First-principles data

crystal; space group; case; functional; remark; result
Bi2 F12 Zn1; -; nanosheet; DFT (r2SCAN); -; electron affinity χ 7.84 eV
Al1 C1 Ga6 N6; C2221, no. 20; large pair separation; DFT (r2SCAN); doubtful: the moment doesn't fit the electron count, so bands are partly filled on this k-mesh; "total spin moment per cell 1.4 Bohr magnetons; max. atomic spin moment m_s 0.265 Bohr magnetons"
Ag1 In1 Mg2 S4(010) slab; Cm, no. 8; 6.1 Å thick film; AM05; -; valence band maximum below the vacuum level 5.19 eV
Sb3Se4; R-3m; S substituting for Se (3-fold site), 1 in 16; DFT (LDA); doubtful: it includes the strain energy of another functional's geometry; substitution energy -0.06 eV